{"compound": "ErVO4", "space_group": "I41/a", "system": "(001) surface, 8.3 Å film", "method": "PBEsol", "largest spin moment on one atom [μB]": 2.885}
{"compound": "rhombohedral LaAlO3", "space_group": "R-3c", "system": "Ta substituting for Al, 1 in 8", "method": "PBEsol", "remark": "doubtful: differences from other cells or methods may come from unequal k-meshes, smearings or other settings", "largest spin moment on one atom [μB]": 0.580}
{"compound": "Ba₃NiS₄", "space_group": "R3̄c, No. 167", "method": "SCAN+rVV10", "largest spin moment on one atom [μB]": 1.141}
{"compound": "ordered Cu₂Zn₀.₅Cd₀.₅O₄", "space_group": "F4̄3m, No. 216", "method": "r²SCAN", "largest spin moment on one atom [μB]": 0.941, "energy of mixing from Cu2ZnO4 and Cu2CdO4 in the Fd-3m structure [meV/atom]": -47.49}
{"compound": "Mn₂RhGa", "space_group": "F4̄3m, No. 216", "method": "PBEsol", "remark": "not the ground state", "largest spin moment on one atom [μB]": 3.164}
{"compound": "YCuF₆", "space_group": "R3̄, No. 148", "method": "MGGAC", "largest spin moment on one atom [μB]": 1.264}
{"compound": "Ni₂PtF₈", "system": "(001) slab, about 8 Å thick (on the ordered crystal's own axes)", "method": "HISS", "remark": "not the ground state", "largest spin moment on one atom [μB]": 1.792}
{"compound": "ScInAlN3", "space_group": "P2/m", "system": "neutral In vacancy (site 2 of 2), 48-atom cell", "method": "rMS-RPBEl", "largest spin moment on one atom [μB]": 0.080}
{"compound": "MnGa₂S₂Se₂", "space_group": "C2, No. 5", "method": "r2SCAN+rVV10", "largest spin moment on one atom [μB]": 4.365}
{"compound": "Eu₂RuH₆", "space_group": "Fm3̄m, No. 225", "method": "EV93", "largest spin moment on one atom [μB]": 6.625}
{"compound": "GdS₂(001)", "space_group": "P2₁/c, No. 14", "system": "3.9 Å film", "method": "PBEsol", "largest spin moment on one atom [μB]": 6.910}
{"compound": "SrCoAsO6", "space_group": "P312", "system": "(11-20) surface, 7.3 Å film", "method": "HSE06", "largest spin moment on one atom [μB]": 1.176}
{"compound": "FeCr₂Se₄(010)", "space_group": "C2/m, No. 12", "system": "7.2 Å film", "method": "HSE12", "largest spin moment on one atom [μB]": 3.583}
{"compound": "Cd3ZnSeTe3", "space_group": "Pmm2", "system": "Ga substituting for Cd (next to 1 Se and 3 Te), 1 in 12", "method": "CAM-B3LYP", "largest spin moment on one atom [μB]": 0.141}
{"compound": "LiH₃NI", "space_group": "P2₁, No. 4", "system": "neutral missing H atom (site 1 of 3), 24-atom cell", "method": "HSE06+D3(BJ)", "remark": "doubtful: differences from other cells or methods may come from unequal k-meshes, smearings or other settings", "largest spin moment on one atom [μB]": 0.312}
{"compound": "Mg₂PbMnO₆", "space_group": "R3, No. 146", "method": "LDA+U", "largest spin moment on one atom [μB]": 2.976}